First-principles data

formula  symmetry  system  method  result
Mo4TaSe10  No. 1  -  rVV10  N(E) within ~0.4 eV of EF 0.388 states/eV per atom
(11-20) VZrHf2N4 surface  No. 160  thickness t = 6.3 Å  r2SCAN  E_surf 2.64 J/m^2
AlB2-type Ga2Ba  -  -  OFR2  N(E) within ~0.4 eV of EF 0.555 states/eV per atom
MnFeNi14  P4/mmm  neutral Ni vacancy (site 3 of 5), 32-atom cell  PBEsol  N(E) within ~0.4 eV of EF 1.312 states/eV per atom; spin polarisation near the Fermi level -46.48 %; net μ_spin per cell 28.67 μB; highest spin moment of any atom 3.093 μB